First-principles data

compound; system; method; remark; result
hydrogen interstitial (H_i) in amorphous In-Si oxide with In:Si = 14:1; +1 charge, hydroxyl H on an O linked to In at 2.11, 2.24, 2.51 Å, next O at 1.53 Å from H; DFT (r2SCAN); "a learned potential made the glass; this method's wavenumbers just missed their lab check"; "harmonic vibrational frequency of the O-H stretch 2650 cm-1; O–H distance 1.019 Å; Bader charge of H 0.63 e"
a-SiO₂ (4.1 OH/nm²); "reaction (O)2SiH(NMe2)* + H2O → (O)2SiH(OH)* + HNMe2 (co-reactant's ligand exchange; following O-H* + SiH(NMe2)3 → O-SiH(NMe2)2* + HNMe2 and then O-H* + O-SiH(NMe2)2* → (O)2SiH(NMe2)* + HNMe2; the grafted Si is bonded to two O of the surface), in-plane supercell area of 1.45 nm²"; HSE06-D3(BJ)//r2SCAN+rVV10; "r2SCAN+rVV10 missed its lab check on barriers; one patch of a glass that a learned potential made"; "energy barrier relative to the adsorbed reactants 0.76 eV; TS energy relative to isolated reactants 0.24 eV; reverse activation barrier E_a,r with respect to the adsorbed products 1.24 eV; overall activation energy (maximum energy increase from any state to any later state, including desorption) 0.76 eV"
aqueous conversion of [InI2(H2O)4]⁺ (distorted octahedral, singlet) to [InI2(H2O)5]⁺ (pentagonal bipyramidal, singlet); stoichiometry completed with H₂O(l); PBE0-D3(BJ)/SMD//B3LYP-D4 with no outer waters; not checked against measurements; Gibbs energy change under standard-state conditions at 25 °C 29.1 kJ/mol
H interstitial in 3:1:2 (In:Al:Zn) amorphous In-Al-Zn oxide; charge +1, hydroxyl O bonded to Zn at 2.01 Å and In at 2.24 and 2.26 Å, next O at 1.78 Å from H; DFT (r2SCAN); "a learned potential made the glass; this method's wavenumbers just missed their lab check"; "harmonic vibrational frequency of the O-H stretch 3271 cm-1; O–H distance 0.989 Å; Bader charge of H 0.62 e"
gaseous WCl5(py)⁺; singlet, cation of: pentachloro(pyridine)tungsten; ωB97X-D3(BJ); -; zero-point energy 2.727 eV
cleavage of the Sn-O bond of a Sn(OH)₃-OSn(OH)₂CH₃ model cluster (tin-oxo resist) by the anion OH⁻ in water; hydrolytic pathway, 1 M etchant, 3 added explicit waters; r2SCAN-D4/SMD//B3LYP-D4; "this method missed its lab check; the metal has fewer neighbors than in many solids, so may react far more easily than its film; the metal may hold too few waters; ωB97M-V's barriers on metals are below measured ones; forms with a further bridge, which can be much lower, were left out"; "Δ‡G at 25 °C (greatest increase from the reactants or any preceding local minimum) 35.0 kJ/mol; log10(k_Eyring/s⁻¹) per bond at 25 °C with 1 mol/L etchant 6.7"
(Zn, Mo) co-doped layered hexagonal GaN with 25% Zn and 8.33% Mo on the cation sites, layers held flat; cell and ions relaxed to zero stress, single Ga₃₂Zn₁₂Mo₄N₄₈ SQS cell; DFT-PBEsol; "not checked against measurements; an electronic state is unsure; a structure has almost no gap, so the k-mesh may be too coarse; a structure wasn't relaxed in its final electronic state"; relative energy with respect to the wurtzite phase 310.0 meV per formula unit
a-SiO₂ with OH:Si = 1:6 (Si₃₆O₇₅H₆ cell); reaction Si-OH + CH3OH → Si-OCH3 + H2O of one molecule with one Si-OH bond, search over bonds of this kind, lowest result; r2SCAN+rVV10; "this method missed its lab check on reaction energies; the glass is a bond-switching model"; ΔE_rxn (vs. free molecule + empty glass, by-product removed to the gas phase, negative = favourable) -0.18 eV
Ge dangling bond with three Ge back-bonds in the near-interface region of Ge(001) covered by GeO₂; 1.5 Å into the Ge from interface 2, total charge 0, reaction: Ge-H + H2O → Ge-OH + H2; r2SCAN + harmonic transition-state theory; "one path at one site in one model; only H's modes are counted; no tunnelling; not checked against measurements"; "hydrogen-to-deuterium isotope effect on the forward reaction rate at 125 °C 5.1; hydrogen-to-deuterium isotope effect on the forward reaction rate at 400 °C 2.8"
a-In-Ga-O (cation ratio In:Ga = 2:1); "In atom (bonded to 5 O; 2.83 Å from the defect) at an O vacancy (charge +2; the missing O was bonded to 2 In and 1 Ga; nearest metals Ga at 1.9 Å, In at 2.5 Å, In at 2.8 Å, In at 3.2 Å and In at 3.6 Å)"; HSE06 on r2SCAN geometries; "such values missed their lab check, which had only other elements; a learned potential made the glass; includes a lasting rearrangement of the glass"; ¹¹⁵In quadrupolar coupling constant C_Q 205 MHz
Re_4 cluster on the clean MgO(100) surface; most stable cluster geometry obtained, surface reaction not included; r2SCAN+rVV10; "this method missed its lab check; the program warned about an electronic state"; ΔE for detaching one adatom to infinite separation on the surface 4.91 eV
atomic N adsorbed on Si-terminated tetragonal WSi2(112) precovered with 14.5 Si per nm²; 1.24 nm² cell; r2SCAN+rVV10//rev-vdW-DF2; "the same calculation in rev-vdW-DF2 missed its lab check on clean surfaces; the search may have missed a lower arrangement of the layer"; "formation energy referenced to gas-phase NH₃ and H₂ -0.96 eV; coverage-induced change in adsorption energy from the clean surface (positive if weaker) -0.92 eV"
Al₂O₃/Ge(001) interface with a nearby oxygen vacancy; d = 0.6 Å into a-Al₂O₃ from the lower Ge(001) interface (interface 2), site bonded to 1×Al + 2×Ge; HISS; "one site in one model; a metastable level in HSE06; includes a wider rearrangement of the stack; not converged with the cell's size; the same calculation in HSE06 missed its lab check"; (-1/-2) charge transition level above the Ge VBM 0.42 eV
K-doped polar orthorhombic HfO₂ (Pca2₁) with K on 6.25% of cation sites and charge-compensating vacancies on 4.69% of O sites; zero external stress, one Hf₃₀K₂O₆₁ SQS supercell, one domain, index 1 for the long axis and 3 for the polar axis, pointing along P relative to fluorite; DFT (LDA); "not checked against measurements; the polar phase is strongly distorted"; "piezoelectric stress constant e33 -1.12 C m⁻²; piezoelectric stress constant e31 -0.51 C m⁻²; piezoelectric stress constant e32 -1.11 C m⁻²; piezoelectric stress constant e15 0.05 C m⁻²; piezoelectric stress constant e24 0.54 C m⁻²"
gaseous GaMeI; name: iodo(methyl)gallium; G0W0@ωB97X-D3(BJ)//ωB97X-D3(BJ); not checked against measurements; "ionisation energy of occupied level 1, counted from the highest, degenerate levels grouped 7.8 eV; ionisation energy of occupied level 2, counted from the highest, degenerate levels grouped 9.7 eV; ionisation energy of occupied level 3, counted from the highest, degenerate levels grouped 9.8 eV; ionisation energy of occupied level 4, counted from the highest, degenerate levels grouped 10.2 eV; ionisation energy of occupied level 5, counted from the highest, degenerate levels grouped 10.9 eV; ionisation energy of occupied level 6, counted from the highest, degenerate levels grouped 13.4 eV"
(110) surface of CuCl; reaction Cu* + Cl* + 2 PEt3(g) → Cu vacancy + CuCl(PEt3)2(g) at a top Cu atom (originally bonded to 3 Cl), surface area of 1.60 nm² per cell; rev-vdW-DF2//r2SCAN+rVV10; "not checked against measurements; the whole slab distorted, so it may not be the real surface"; ΔE_rxn per atom removed (overall reaction) -0.72 eV
amorphous indium gallium zinc oxide with an atomic ratio of In:Ga:Zn = 10:1:1; "O atom (bonded to 4 In; 3.48 Å from the defect) at an O vacancy holding one H (charge +1; as H on metal; the missing O was bonded to 2 In and 1 Ga; nearest metals In at 1.8 Å, In at 2.2 Å, Ga at 2.8 Å, In at 3.2 Å and In at 3.6 Å)"; LAK on r2SCAN geometries; "such values missed their lab check; a learned potential made the glass; the sign means little, as η is near 1"; ¹⁷O C_Q 0.89 MHz
Ru(10-10) with 1.1 O per nm² on its terrace; etch step *RuO2 + *O → RuO3(g) (the Ru is an adatom, and takes O from the terrace), 0.92 nm² cell; transition-state theory on RPBE//r2SCAN+rVV10; "not checked against measurements; a higher saddle may lie on the way; its electronic state is in doubt; r2SCAN+rVV10's magnetism here may be an artefact; the products lie above the transition state; the saddle may be that of another motion"; "base-10 logarithm of the rate constant over the barrier, in s⁻¹, at 25 °C 3.1; base-10 logarithm of the rate constant over the barrier, in s⁻¹, at 250 °C 7.3; base-10 logarithm of the rate constant over the barrier, in s⁻¹, at 600 °C 9.5"
Ge(111) bearing one H per top Ge atom, following adsorption of 4.8 HCl per nm²; reaction HCl(g) → HCl(surface, split or whole), surface area of 1.25 nm² per cell; rev-vdW-DF2//r2SCAN+rVV10; "r2SCAN+rVV10 missed its lab check on metals; a rebuilt layer, which a real surface needn't reach"; "mean ΔE_rxn from zero up to this coverage -0.24 eV; mean reaction energy between 3.2 nm⁻² and this coverage -0.23 eV"
BAs (F-43m) with Mg on 3.12% of the B sites (1.1×10²¹ cm⁻³); periodic array of neutral dopants, at the undoped r2SCAN lattice, no spin-orbit coupling; TASK on r2SCAN geometries; the same calculation in HSE06 missed its lab check; calculated doping-induced change in the separation of the host-like conduction and valence band edges -0.164 eV
α-Al₂O₃; point defect Cᵢ, -2 charge state, 1 × 10²⁰ defects per cm³, excluding phonon scattering by free carriers; HSE06 (partly with r2SCAN force constants) + T-matrix and Boltzmann transport; "the same calculation in r2SCAN missed its lab check on dopants that give free carriers; the defect's scattering is probably a little low"; "average rate of phonon scattering by defects at 2 THz from bond-stiffness changes alone 2.8 ns⁻¹; average rate of phonon scattering by defects at 3 THz from bond-stiffness changes alone 24 ns⁻¹; average rate of phonon scattering by defects at 4 THz from bond-stiffness changes alone 190 ns⁻¹; average rate of phonon scattering by defects at 6 THz from bond-stiffness changes alone 210 ns⁻¹; average rate of phonon scattering by defects at 8 THz from bond-stiffness changes alone 190 ns⁻¹; average rate of phonon scattering by defects at 12 THz from bond-stiffness changes alone 220 ns⁻¹"
amorphous indium gallium zinc oxide with an atomic ratio of In:Ga:Zn = 2:3:1; "Ga atom (bonded to 4 O; to 5 O without the defect; 2.40 Å from the defect) at an O vacancy (charge +2; the missing O was bonded to 1 In and 2 Ga; nearest metals Ga at 2.4 Å, In at 2.5 Å, Ga at 3.4 Å, In at 3.4 Å and Ga at 3.4 Å)"; DFT (r2SCAN); "such values missed their lab check; a learned potential made the glass; includes a lasting rearrangement of the glass"; "⁷¹Ga QCC (C_Q) 20.5 MHz; quadrupolar asymmetry parameter η_Q 0.16"
AlF₂ adsorbed on the Al/Ru-terminated RuAl(110) surface; -; RPBE//rev-vdW-DF2; the same calculation in rev-vdW-DF2 missed its lab check; reaction energy of formation from solid aluminum, gaseous HF and gaseous H₂ -3.47 eV
Al(C₂H₅)₂Cl/Al₃Ti(110) (Al-terminated); -; rev-vdW-DF2; "this method missed its lab check on binding energies; some starts fell apart, so it may be short-lived"; free energy of adsorption with harmonic vibrational contributions at 200 °C and 10 Pa 0.05 eV